First-principles data

With LAK ΔSCF on r²SCAN geometries, we obtain for a metal with a share of the trapped electrons at an O vacancy holding one H (charge -1; with two electrons trapped on metals) in a-InGaZnO<sub>4</sub> obtained at a quenching rate of 270 K ps⁻¹ (remark: not checked against measurements; a learned potential made the glass; without the cell's charged background, about 0.2 eV higher per unit of positive charge; most sites may ionize in a larger cell; some sites include a lasting rearrangement of the glass; most sites are probably less stable than at charge +1) a Ga 2p XPS binding-energy shift from the element's average in the defect-free film (mean over 4 Ga-occupied sites) of -0.78 eV, a lower end of the range of Ga 2p binding-energy shifts ΔE<sub>b</sub> at 4 Ga sites (zero at the Ga mean of the film without defects) of -0.96 eV and a Ga 2p binding energy minus its mean over Ga atoms in the defect-free film, highest of 4 sites where the atom in question is Ga of -0.68 eV.